DFT results

Within r²SCAN, the (111) facet of B2 BeTi is found to have a surface formation energy of 2.74 J m⁻².
The (411) surface of La12Ni6Pb in Im-3 (no spin) was studied in r²SCAN, where its E_vac − EF equals 2.71 eV.